Computed values

transition-state theory with Eckart tunneling on ωB97M-V//ωB97X-D3(BJ) gives the gas-phase reaction TiCl4 + HBr → TiBrCl3 + HCl (remark: this method missed its lab check on rates) a log10 of the reaction probability per collision (100 °C, high-pressure limit) of -11.9, a log10 of the reaction probability per collision (200 °C, high-pressure limit) of -10.0, a log10 of the reaction probability per collision (300 °C, high-pressure limit) of -8.7 and a log10 of the reaction probability per collision (400 °C, high-pressure limit) of -7.8.
HSE06 gives a regular Ge-Ge bond with added 2 H near the interface of nitrided GeO2 on Ge(001) (z = 1.1 Å into Ge, with z = 0 at interface 2) (remark: one site in one model; the passivant doesn't stay bonded at the defect; its depth differs with its charge; this method missed its lab check) a transition level above valence band of Ge (+2/0) of 0.18 eV.
rev-vdW-DF2 with HSE06 band edges predicts that Mn on the Ga site (Mn_Ga) in luzonite Ga0.75Al0.25As (atomically ordered alloy, each species in equilibrium with its pure elemental phase) (remark: not checked against measurements) has a formation energy with Fermi level in mid gap of 1.15 eV and a most stable charge with Fermi level in mid gap of -1 e.
r²SCAN+rVV10//rev-vdW-DF2 predicts that the reaction dmap* → CH3N(CH3)CH2C(CH3)O* + H* on Al/Ni-terminated NiAl(110) precovered with 2.4 dmap per nm² (1.64 nm² cell, dmap: 1-dimethylamino-2-propoxide) (remark: the same calculation in rev-vdW-DF2 missed its lab check on clean surfaces' barriers; the layer rearranges into a lower form than its reference; the layer has a lower arrangement that the search missed; the layer rearranges into a higher form than its reference, and a lower one may exist) has a reverse activation barrier from the separately adsorbed products of 0.58 eV.
ωB97M-V/SMD//B3LYP-D4 gives neutral aqueous hydrolysis of Ge(SiH3)(OH)F–SiH3 (a cluster mimicking SiGe) at the Ge–Si bond (microsolvated by 3 additional waters, in pure water, direct adduct-free channel, not the lowest channel located) (remark: this method missed its lab check; ωB97M-V's barriers for Ge and SiGe are far above those from measured etch rates) a Gibbs energy barrier at 25 °C (largest rise from the reactants or any minimum reached first) of 160.3 kJ/mol.
HSE06 gives B on C's site near the interface of SiO2 on 4H-SiC(11-20) (2.2 Å into the 4H-SiC from interface 1) (remark: one site in one model; shallow levels aren't counted; includes a wider rearrangement of the stack) a stable charge with the Fermi level at the VBM of 4H-SiC of 1 e and a stable charge with the Fermi level at the CBM of 4H-SiC of -1 e.
HSE06-D3(BJ)//r²SCAN+rVV10 with a ωB97M-V cluster correction gives the reaction O-SiH(NMe2)2* + NH3 → O-Si(NH2)(NMe2)2* + H2 (co-reactant's ligand exchange; following O-H* + SiH(NMe2)3 → O-SiH(NMe2)2* + HNMe2; the grafted Si is bonded to one O of the surface) on (101) surface of α-cristobalite SiO2 with 4.9 Q³ silanols per nm² (1.63 nm² supercell) (remark: r2SCAN+rVV10 missed its lab check on barriers; a higher saddle may lie on the way) an activation barrier (from the adsorbed state) of 1.84 eV, a transition-state energy (relative to the separated reactants) of 1.20 eV and a reverse barrier (from the adsorbed products) of 1.39 eV.
HISS predicts that V_O defect in the interface region of HfO2 on Ge(001) (0.2 Å into the amorphous HfO2 from interface 2, the lower (001) face of Ge against HfO2, at a site bonded to 2 Ge + 1 Hf, Fermi level at the VBM of Ge, against O2 molecules) (remark: one site in one model; not checked against measurements) has a formation energy (charge -1) of 4.71 eV and a formation energy (charge -2) of 5.78 eV.
RPBE ΔSCF on r²SCAN+rVV10 geometries predicts that a C atom (in C6H6N; bonded to H and 2 C; one of 2 alike) of the adsorbed product of the step aniline → NHPh* + H* (aniline dissociates at a bond to H) on bare Co(0001) (coverage 1.19 per nm²) (remark: not checked against measurements; the product may have lower forms) has a core-level C 1s binding-energy shift (relative to C bonded to H and 2 C in gaseous aniline, C-C 1.39 to 1.40 Å, after adding the adsorbate-free surface's work function) of -0.40 eV.
LC-ωPBE-D3(BJ)/SMD//B3LYP-D4 predicts that the aqueous cleavage of the Si-O bond of Si(OH)2F-OSi(OH)3 (a cluster model of SiO2) by water (2 further explicit waters, in pure water, associative path) (remark: this method missed its lab check) has a Gibbs energy barrier at 25 °C (largest rise from the reactants or any minimum reached first) of 58.7 kJ/mol and a log10 of the Eyring rate per bond in s⁻¹ (25 °C, in pure water) of 2.5.
BEEF-vdW on rev-vdW-DF2 geometries gives an ordered monolayer of the phosphonic acid C10H6F17O3P (R-PO(OH)2 → RPO3H* + ½ H2, R = 1H,1H,2H,2H-perfluorodecyl) on bare Pd(111) surface (molecules packed at 3.05 per nm², 1 to a cell) (remark: not checked against measurements; r2SCAN+rVV10's magnetism here may be an artefact) a reaction energy per molecule (from the uncoated surface and the gas, negative if favourable) of -1.24 eV and a work function of the uncoated surface of 5.48 eV.
HSE06 gives Si on Al's site next to Y on Al's site in wurtzite AlN (P63mc) (charge 0, spin 1/2, about C1 symmetry, nucleus: Y with 5 N at 2.15 to 2.92 Å, part of the defect, 2.96 Å from the atom with the most spin) (remark: the isotropic part lacks core polarization) a principal ⁸⁹Y hyperfine value (smallest in size) of -17.5 MHz, a principal ⁸⁹Y hyperfine value (middle in size) of -19.1 MHz and a principal ⁸⁹Y hyperfine value (largest in size) of -48.8 MHz.
r²SCAN with semicore states predicts that an O atom (bonded to 1 In, 1 Ga and 1 Zn at 1.84 to 2.16 Å) in In-Ga-Zn oxide (amorphous, 1:3:6 metal atomic ratio) (non-defective cell, melt-quench realization 7) (remark: such values missed their lab check; a learned potential made the glass) has a quadrupole coupling C_Q of ¹⁷O of 5.14 MHz.
rev-vdW-DF2 gives adsorbed CH3 on Rh(111) with preadsorbed O at 11.9 atoms/nm² (surface cell area 1.01 nm²) a net Bader charge on the adsorbate of 0.01 e, a work function change on adsorption of -0.31 eV and a highest harmonic wavenumber of the adsorbate of 3061 cm-1.
HSE06 on r²SCAN geometries predicts that an O atom (bonded to 2 In and 2 Zn; 2.84 Å from the defect) at interstitial H (charge -1; as H on metal; nearest metals Zn at 1.6 Å, Zn at 1.7 Å, Zn at 3.2 Å, Zn at 3.2 Å and Zn at 3.2 Å) in a-In-Zn-O (cation ratio In:Zn = 1:2) (remark: such values missed their lab check; a learned potential made the glass; usually not the lowest form at this charge) has a quadrupole coupling C_Q of ¹⁷O of 0.59 MHz.
HSE06 predicts that an O atom (bonded to 1 Si at 1.64 Å, 1 In at 2.11 Å and 1 Zn at 2.18 Å; 2.9 Å from the defect's centre; 0.4 Å into the amorphous InGaZnO4 from the interface) at N on O's site with added H (charge 0; 0.6 Å into the amorphous InGaZnO4 from the interface) in a stack of amorphous SiO2 on amorphous InGaZnO4 (model 2) (remark: one small model of the interface) has an intrinsic-atomic-orbital (IAO) charge of O (ground state) of -0.98 e.
PBEsol ΔSCF on r²SCAN+rVV10 geometries gives a Cl atom (bonded to Al, and to Ru of the surface; one of 2 alike) of intact adsorbed AlMeCl2 on Ru(0001) surface with a 1/4 ML p(2×2) oxygen adlayer in hcp hollow sites (adsorbed at an areal density of 0.99/nm²) (remark: not checked against measurements) a core-level Cl 2p3/2 binding-energy shift (relative to Cl bonded to Al in gaseous AlMeCl2, after adding the adsorbate-free surface's work function) of -1.77 eV.
ωB97M-V//r²SCAN+rVV10 predicts that the etch reaction PbF2(s) + 2 CH3OH(g) → Pb(OCH3)2(g) + 2 HF(g) of bulk PbF2 (Fm-3m) (remark: only r2SCAN+rVV10 has a lab check's verdict) has an overall reaction energy per atom removed of 3.56 eV.
PBEsol ΔSCF on r²SCAN+rVV10 geometries predicts that a Cl atom (bonded to Si, and to Si of the surface) of intact adsorbed SiCl4 on clean β-Si3N4(10-10) slab (adsorbed at an areal density of 0.76/nm²) (remark: not checked against measurements; at best metastable, as a reacted form is lower) has a core-level Cl 2p3/2 binding-energy shift (relative to Cl bonded to Si in gaseous SiCl4) of 0.51 eV.
r2SCAN predicts that an Al vacancy defect complexed with Y on the Al site (Vac_Al–Y_Al) in alpha-Al2O3 (R-3c) (most favourable atomic arrangement for each defect charge) (remark: not checked against measurements) has a relaxation volume (charge -3, Fermi level at the valence band top) of 19.9 Å³, a relaxation volume (charge -3, Fermi level at the conduction band bottom) of -4.0 Å³, a slope of the formation energy with tensile biaxial strain in the (001) plane (charge -3, Fermi level at the valence band top) of -656 meV/%, a slope of the formation energy with tensile strain under uniaxial stress along [100] (charge -3, Fermi level at the valence band top, minimum over orientations) of -271 meV/% and a slope of the formation energy with tensile strain under uniaxial stress along [100] (charge -3, Fermi level at the valence band top, maximum over orientations) of -169 meV/%.
PBEsol on r²SCAN geometries predicts that Mg substituted at the Ta position in non-crystalline Ir45Ta55 (averaged over sites) (remark: not checked against measurements; a learned potential made the glass; only 2 sites gave a value) has a substitution energy (against bulk Mg and bulk Ta) of 0.93 eV.
r²SCAN+rVV10 gives one He atom + pristine 1L-MoS2 (1H phase, no substrate) (transition-state structure for through-plane transport) a widening of the opening (mean in-plane move of the nearest atoms away from the guest) of 0.12 Å.
rev-vdW-DF2 predicts that Ni(dmap)2 adsorbed on Ni/Si-terminated NiSi(111) precovered with 1.3 dmap per nm² (1.54 nm² cell, dmap: 1-dimethylamino-2-propoxide) (remark: this method missed its lab check on clean surfaces; an adsorbed state may be short-lived) has a change in adsorption energy from the clean surface (positive if weaker) of 0.43 eV.
HSE06 gives Cr on the Ge site (Cr_Ge) in rutile GeO2 (charge +1, spin 1/2, about D2h symmetry, nucleus: Ge with 6 O at 1.87 to 1.96 Å, 3.46 Å from the atom with the most spin, mean of 4 alike) (remark: the sign means little, as η is near 1) a quadrupole coupling eQVzz/h of ⁷³Ge of -21.0 MHz and a field-gradient asymmetry η of 0.97.